DFT results

Crystal	Space group	Method	Remark	Result
Ba3Hf2Se7	Cmmm	r2SCAN+rVV10	-	distance to the convex hull 114 meV/atom; crystal binding energy relative to isolated atoms 5.16 eV atom⁻¹; theoretical density 6.28 g/cm^3; DFT+SOC formation energy -1.909 eV atom⁻¹
Sr2F5	Ibam	DFT-r2SCAN	-	E_form -3.61 eV atom⁻¹
AcZn2AlSi	Imm2	DFT-r2SCAN	-	calculated band gap including spin-orbit coupling 0.00 eV
K3PuSi2O7	Cmcm	r2SCAN+U	-	average volume per atom 16.3 Å3/atom
Ti2Mo2Ni	I4/mmm	DFT-r2SCAN	-	R(450 nm) 59 %; R(550 nm) 59 %; R(633 nm) 62 %; R(650 nm) 62 %
La2Ni9Al	Cmmm	DFT-r2SCAN	-	lanthanum 5d density of states at the Fermi energy per eV per lanthanum atom 0.33; lanthanum 4f density of states at the Fermi energy per eV per lanthanum atom 0.046; nickel 3d density of states at the Fermi energy per eV per nickel atom 0.70; aluminum 3p density of states at the Fermi energy per eV per aluminum atom 0.33
Ag2Mn3O8	C2/m	r2SCAN+U	metallic, and in good metals electrons carry most of the heat	bulk/shear modulus ratio 2.93; longitudinal sound velocity 5.86 km/s; S-wave velocity VS 2.84 km/s; average sound speed v_avg 3.19 km/s; Debye temp. 424 K; glass limit of κ_lat 1.3 W m-1 K-1
K2CuTaS4	Fddd	r2SCAN+rVV10	-	distance to the convex hull 0.0 meV/atom; crystal binding energy relative to isolated atoms 4.57 eV atom⁻¹; theoretical density 3.65 g/cm^3; DFT+SOC formation energy -1.242 eV atom⁻¹